When Mn2Co3Ni3 [Pmm2] is calculated with MEAM (force field), the Hill-averaged shear modulus G_H is 72.93 GPa, the Young's modulus (Voigt–Reuss–Hill average) is 193.4 GPa, the Poisson's ratio (Voigt–Reuss–Hill average) is 0.326, the v_L (polycrystal) is 5.749 km s⁻¹, the polycrystalline shear wave velocity is 2.921 km s⁻¹ and the Debye temperature from elastic wave velocities is 435.1 K.
We ran DFT (PBE) on ordered InGa0.5Al0.5O3 [No. 146] (+1% [0001] uniaxial strain) and found that its unit-cell edge length a is 5.255 angstrom, its c is 13.94 angstrom, its ρ_calc is 6.313 g/cm^3, its average nearest-neighbor distance is 1.977 angstrom, its shortest center-to-vertex distance in the O coordination polyhedron is 1.907 angstrom and its maximum first-shell O–neighbour separation r_max is 2.289 angstrom.
We ran DFT (PBEsol) on ordered Cd0.75Hg0.25S0.25Te0.75 [No. 25] and found that its Hill-averaged shear modulus G_H is 14.18 GPa and its Young's modulus (Voigt–Reuss–Hill average) is 38.46 GPa.
When intermetallic Pt3In3Ga2 [No. 25] is calculated with DFT (PBEsol), the electronic DOS in a window of about ±0.2 eV centered on the Fermi energy is 0.335 states/eV per atom.
We ran PBE+D2 on zinc silicon nitride [No. 156] and found that its atomic volume is 10.6 Å3/atom.
When GdYO3 (gadolinium yttrium oxide) [No. 156] (lattice parameters set to LaYO3 values) is calculated with HSE06 hybrid DFT, the largest single-site spin moment (m_max) is 6.850 Bohr magnetons.
When ordered Sc0.5In0.25Al0.25N [No. 10] is calculated with DFT-LDA, the m_e* is 0.49 m_e.
We ran RPBE on C1 N4 Ti3 V2 [No. 160] and found that its calculated electronic band gap is 0.00 eV.